Computed values

shorted capacitor of wurtzite Al0.67Sc0.33N (0001) on Mo(110) and under Ti-ended TiN(111), 8 cation planes thick, ordered alloy with zigzag chains of the rarer cation, bcc Mo and rock-salt TiN strained to fit the film, abrupt single-domain model, polarized away from the top interface, at the interface that the polarization points toward / r²SCAN+rVV10 (remark: not checked against measurements; the top electrode is strained by up to 5.6%) / interfacial Sc–Mo contact density (Sc in the film, Mo in the electrode) 18.1 per nm² / minimum d(Sc–Mo) across the interface (film Sc, electrode Mo) 2.78 angstrom / average length of interfacial contacts between Sc atoms of the film and Mo atoms of the electrode 3.49 angstrom